DFT results

compound  space group  case  functional  remark  result
cubic zinc-blende AlN with 12.5% of the cations substituted by B and 12.5% by Y  -  zero stress, one Al36B6Y6N48 special quasirandom structure (SQS)  HSE06 on r²SCAN+rVV10 geometries  this method missed its lab check  calculated band gap Eg (counting any defect levels) 3.4 eV
the reaction CH3C(O)CC(CH2)O* → CH3C(O)CC(CH)O* + H* on Mo(110)  -  -  rev-vdW-DF2  not checked against measurements  reaction energy at infinite separation of the adsorbed species -0.21 eV
TaN  P-6m2, hexagonal  isolated [0001] wire in vacuum, 0.44 nm in diameter,, 4 atoms/cell, cell formula Ta2N2, 300 K, I ∥ wire axis  r²SCAN  not checked against measurements; magnetic here, unlike the bulk, perhaps spuriously  ballistic conductance 1.55 G₀; G_ballistic/A 0.806 ×10¹⁵ S/m²; ballistic conductance per area normalized to the bulk value 34.1; bulk-normalized conductivity (CRTA, same τ as bulk) 42.6; majority-spin ballistic conductance fraction G_maj/(G_maj + G_min) 68 %
a-InGaZnO (In:Ga:Zn = 1:2:1)  -  Zn atom (neighbours O at 1.90, 1.91 and 2.17 Å; H at 1.70 Å; nearest metal In at 3.11 Å; 1.7 Å from the defect) at an O vacancy holding two H (charge +2; as one H on metal and a hydroxyl; the missing O was bonded to 1 In, 2 Ga and 1 Zn; nearest metals Zn at 1.8 Å, In at 2.0 Å, Ga at 2.4 Å, Ga at 2.8 Å and Ga at 3.2 Å)  r²SCAN ΔSCF  not checked against measurements; a learned potential made the glass; includes a lasting rearrangement of the glass; without the cell's charged background, about 0.2 eV higher per unit of positive charge  Zn 2p XPS binding energy shift vs. the mean over Zn atoms in the defect-free film 0.30 eV
pristine (0001) facet of h-La2O3  -  reaction LaCl3(PEt3)* + 3 H* (on O) → La vacancy holding 3 H + LaCl3(PEt3)(g) at a top La atom (originally bonded to 6 O), surface unit cell of 1.20 nm²  HSE06-D3(BJ)//r²SCAN+rVV10  not checked against measurements; a state may be metastable  desorption energy of the etching product 5.33 eV
Si-I  -  pair made of boron at a substitutional site and platinum at a substitutional site, charge 0, spin 1/2, about C3v symmetry, nucleus: Si with 4 Si at 2.35 to 2.37 Å, 6.14 Å from the atom with the most spin, mean of 3 alike  DD-PBE0 on HSE06 geometries  -  Voronoi spin population of the atom 0.033 electrons
reaction Ru(dmpd)2* → Ru(CH3C(CH)CHC(CH2)CH3)(dmpd)* + H* on Ru(10-15)  -  dmpd: 2,4-dimethylpentadienyl  r²SCAN+rVV10//rev-vdW-DF2  the same calculation in rev-vdW-DF2 missed its lab check  Ea from the adsorbed reactant 0.04 eV; saddle-point energy with respect to the gaseous reactant -5.30 eV
antipolar orthorhombic (Pbca) Hf0.5Zr0.5O2 with In on 3.12% of the cation sites and Ta on 3.12% of the cation sites  -  stress-free, one quasi-random Hf15Zr15InTaO64 cell  LDA  not checked against measurements  energy relative to the polar o-phase (Pca2_1) -16.4 meV per formula unit
SiO2-capped Si0.75Ge0.25(001) pseudomorphically strained to silicon  -  O atom (bonded to 2 Si at 1.61 Å with an angle of 144°; 5.7 Å into the amorphous SiO2 from the interface) in a stack  r²SCAN ΔSCF on HSE06 geometries  atoms' shifts narrowly missed their lab check; one small model of the interface; the alloy is an ordered stand-in  O 1s CLS vs. mean BE inside a-SiO2 -0.01 eV
surface decomposition of SiI2CH3* to SiICH3* + I* on the Si termination of NbSi2(10-12)  -  -  harmonic transition-state theory on rev-vdW-DF2  this method missed its lab check on barriers  log₁₀ of the forward rate constant kf (s⁻¹) at 200 °C 11.6; log₁₀ of the forward rate constant kf (s⁻¹) at 300 °C 11.8; log₁₀ of the forward rate constant kf (s⁻¹) at 400 °C 11.9; log10 of the site-normalized backward rate constant in s⁻¹ at unit coverages, 300 °C 6.9
gas-phase ion-pair formation e⁻ + ZrF4(SMe2) → ZrF4⁻ + Me2S⁺ + e⁻  -  -  PBE0-D3(BJ)//ωB97X-D3(BJ)  not checked against measurements  thermochemical threshold Eth(0 K) 8.60 eV
dissociation of adsorbed Hf(NH)Br into adsorbed Hf(NH) and Br on the Hf/N-terminated HfN(100) surface  -  -  RPBE//rev-vdW-DF2  this method puts whole depositions too far uphill; the program warned about an electronic state  reaction energy at infinite separation of the adsorbed species 0.70 eV
baddeleyite-type HfO2  -  pair made of a carbon-for-oxygen substitution and hydrogen in an interstitial position, charge 0, spin 1/2, on the O site with 3 Hf at a mean 2.08 Å, about C1 symmetry, nucleus: O with 4 Hf at 2.15 to 2.26 Å, 2.86 Å from the atom with the most spin  HSE06  this charge is never the stable one  ¹⁷O HFC principal value Aii (lowest in magnitude) -9.11 MHz; intermediate-magnitude principal value of the ¹⁷O hyperfine tensor -9.13 MHz; largest-magnitude principal value of the ¹⁷O hyperfine tensor -22.8 MHz; core-polarisation term of the isotropic ¹⁷O HFCC 3.44 MHz
Al(C2H5)Br2 adsorbed on Al-terminated Al3Ti(110)  -  -  r²SCAN+rVV10//rev-vdW-DF2  the same calculation in rev-vdW-DF2 missed its lab check on binding energies; some starts fell apart, so it may be short-lived  Gibbs adsorption energy within the harmonic approximation at 200 °C and 10 Pa -0.63 eV; Gibbs adsorption energy within the harmonic approximation at 300 °C and 10 Pa -0.36 eV; Gibbs adsorption energy within the harmonic approximation at 400 °C and 10 Pa -0.08 eV
zinc blende Si0.5Ge0.5  -  germanium–silicon divacancy, an ordered alloy, charge -1, spin 1/2, about C1 symmetry, nucleus: Si with 3 Ge at 2.41 to 2.50 Å, 4.42 Å from the atom with the most spin  PBEsol on HSE06 geometries  the ground state is unsure; sensitive to the k-mesh  Voronoi spin population of the atom 0.050 electrons
ordered Hf0.5Zr0.5O2  Pc, monoclinic  vacancy on the hafnium sublattice, polar orthorhombic phase, Hf and Zr in alternate (001) planes, charge -1, spin 1/2, about C1 symmetry, nucleus: Zr with 7 O at 1.98 to 2.29 Å, 4.63 Å from the atom with the most spin  HSE06  the state is in doubt; the isotropic part is numerically unsure by about 3 MHz; the isotropic part lacks core polarization  ⁹¹Zr isotropic hyperfine coupling constant -0.14 MHz